| Formula | Symmetry | Method | Computed band gap [eV] |
|---|---|---|---|
| HgCdS$_{2}$ | No. 166 | HSE06 hybrid DFT | 1.6 |
| PbBiIO$_{6}$ | No. 149 | r2SCAN meta-GGA | 2.2 |
| Al4SnTe7 | Pmn21 | HSE06 hybrid DFT | 2.1 |
| Sc$_{8}$O$_{3}$N$_{5}$ | No. 166 | r2SCAN meta-GGA | 0.0 |